{"compound": "Re3N", "space_group": "P-6m2, no. 187", "method": "RPBE", "remark": "not checked against measurements", "SF, summed over both spins [Å⁻²]": 35.5, "average carrier speed at the Fermi level [×10⁵ m/s]": 6.34, "density of states at the Fermi level [states/(eV atom)]": 0.446}
{"compound": "gas-phase dissociative ionization e⁻ + Fe(CO)3(SMe2) → Fe(CO)2(SMe2)⁺ + CO + 2 e⁻", "method": "ωB97M-V//ωB97X-D3(BJ)", "remark": "not checked against measurements; far from the other functionals; a ground state's spin is unsure", "thermochemical threshold at 0 K [eV]": 7.04}